Simulation summary

BLYP predicts that a neutral C interstitial in BaIr2B2 (I4/mmm) (25-atom cell, from the pure elements) (remark: doubtful: it includes the strain energy of another functional's geometry) has an E_f of 0.30 eV.

DFT (r2SCAN) gives the point defect Se_S⁰ (site 3 of 4) in CdZn5S4Se2 (No. 6) (24-atom cell, from the pure elements) an E_f of 0.30 eV.

PET-OMat-S (machine-learned potential) gives a neutral La vacancy (14-fold site) in La3Rh2In3 (P-1) (32-atom cell, from the pure elements) an E_f of 2.29 eV.

r²SCAN+SOC predicts that the point defect Pd_Ru⁰ in RuPt4Pd3 (No. 139) (32-atom cell, from the pure elements) (remark: doubtful: it includes the strain energy of another functional's geometry) has an E_f of -0.43 eV.

DFT (PBEsol) gives the point defect Bi_Se⁰ (site 1 of 2) in Sc4BiSe3 (No. 47) (32-atom cell, from the pure elements) an E_f of 2.33 eV.

SevenNet-0 (machine-learned potential) predicts that the point defect V_Au⁰ (site 2 of 5) in Mg2Au9 (No. 2) (33-atom cell, Mg-rich) has an E_f of 0.01 eV.

mBEEF predicts that the point defect H_i⁰ in LiF2H (No. 194) (32-atom cell, from the pure elements) has an E_f of 3.18 eV.

DFT (PBEsol) gives the point defect Ag_Y⁰ (site 2 of 3) in CaY3Ag4 (No. 123) (32-atom cell, from the pure elements) an E_f of 1.01 eV.

hybrid DFT (HSE06) gives a neutral Al vacancy (site 2 of 5) in Al5As2Sb3 (Cm) (70-atom cell, from the pure elements) (remark: doubtful: it includes the strain energy of another functional's geometry) an E_f of 4.34 eV.

optPBE-vdW gives a neutral In vacancy (site 2 of 4) in In2PSb (P1) (32-atom cell, from the pure elements) (remark: doubtful: it includes the strain energy of another functional's geometry) an E_f of 1.74 eV.

DFT (PBEsol) predicts that the point defect V_Mg⁰ (site 2 of 2) in Mg2CdZnO4 (No. 123) (32-atom cell, from the pure elements) (remark: doubtful) has an E_f of 6.91 eV.

PET-OMat-S (machine-learned potential) gives the point defect V_Ni⁰ (next to 2 Fe, 8 Ni and 2 Pt) in FePtPdNi5 (No. 47) (32-atom cell, from the pure elements) an E_f of 1.66 eV.

DFT (r2SCAN) gives the point defect C_i⁰ in Y3N2 (No. 166) (35-atom cell, N-rich) an E_f of -1.02 eV.

r²SCAN-L predicts that the point defect Ag_Pt⁰ (next to 5 Ag and 7 Pt) in Pt7Ag5 (No. 10) (24-atom cell, Pt-rich) (remark: doubtful: it includes the strain energy of another functional's geometry) has an E_f of -0.12 eV.

PET-OMat-S (machine-learned potential) gives a neutral As vacancy (site 1 of 6) in Ga8PAs6Sb (Pm) (32-atom cell, from the pure elements) an E_f of 2.70 eV.

DFT-LDA gives the point defect Sc_Ni⁰ in Sc4Ru2NiGa (No. 166) (32-atom cell, from the pure elements) (remark: doubtful: it includes the strain energy of another functional's geometry) an E_f of 1.18 eV.

DFT (PBEsol) gives the point defect v_Mo⁰ in V2MoRu3 (No. 123) (24-atom cell, from the pure elements) an E_f of 2.33 eV.

r²SCAN+D3(BJ)-ATM gives the point defect V_Rb⁰ (16-fold site) in Rb4Au2O (No. 12) (35-atom cell, from the pure elements) (remark: doubtful: it includes the strain energy of another functional's geometry) an E_f of 2.22 eV.

DFT (r2SCAN) predicts that the point defect V_Cu⁰ (site 2 of 2) in AgCu6In (No. 187) (24-atom cell, from the pure elements) has an E_f of 0.67 eV.

SevenNet-0 (machine-learned potential) gives the point defect V_Se⁰ (site 3 of 4) in RbTi5Se8 (No. 12) (28-atom cell, from the pure elements) an E_f of 2.77 eV.

SCAN+rVV10 gives the point defect V_Zn⁰ in SrMg5Zn2 (No. 71) (24-atom cell, from the pure elements) (remark: doubtful: it includes the strain energy of another functional's geometry) an E_f of 1.04 eV.

hybrid DFT (HSE06) predicts that a neutral Zn-on-Hf antisite (next to 3 Hf, 1 Sc and 12 Zn) in ScHf3Zn8 (P3m1) (36-atom cell, from the pure elements) (remark: doubtful: it includes the strain energy of another functional's geometry) has an E_f of 0.07 eV.

DFT (PBEsol) predicts that the point defect S_i⁰ in Sr3SSe2 (No. 164) (24-atom cell, from the pure elements) has an E_f of 1.28 eV.

PET-OMAD-S (machine-learned potential) predicts that a neutral W-on-Ta antisite in TaW5Mo2 (Pbam) (32-atom cell, from the pure elements) has an E_f of 0.35 eV.

optPBE-vdW predicts that a neutral Zn vacancy (next to 2 Se and 2 Te) in HgZn3SeTe3 (Amm2) (32-atom cell, from the pure elements) (remark: doubtful: it includes the strain energy of another functional's geometry) has an E_f of 1.53 eV.

DFT-LDA predicts that a neutral N vacancy in In3GaN2As2 (Cmm2) (32-atom cell, from the pure elements) (remark: doubtful: it includes the strain energy of another functional's geometry) has an E_f of 0.62 eV.

GAM predicts that the point defect V_Br⁰ in Na2HOBr (No. 11) (30-atom cell, from the pure elements) (remark: doubtful: it includes the strain energy of another functional's geometry) has an E_f of 3.64 eV.

r²SCAN+SOC gives the point defect Au_Ga⁰ in Sr2Au3Ga (No. 25) (24-atom cell, from the pure elements) (remark: doubtful: it includes the strain energy of another functional's geometry) an E_f of -0.13 eV.

DFT (PBEsol) predicts that the point defect V_Ga⁰ in Sc6NiGa2 (No. 189) (27-atom cell, from the pure elements) has an E_f of 2.57 eV.

rVV10 predicts that the point defect V_Pb⁰ in La2PbCl2 (No. 164) (30-atom cell, from the pure elements) has an E_f of 3.08 eV.

hybrid DFT (HSE06) gives the point defect Ta_Nb⁰ in HfTa4Nb2C7 (No. 12) (28-atom cell, from the pure elements) (remark: doubtful: it includes the strain energy of another functional's geometry) an E_f of -0.11 eV.

hybrid DFT (HSE06) gives the point defect Ti_Ta⁰ (8-fold site) in MgTiTa2O8 (No. 5) (24-atom cell, from the pure elements) (remark: doubtful: it includes the strain energy of another functional's geometry) an E_f of 3.11 eV.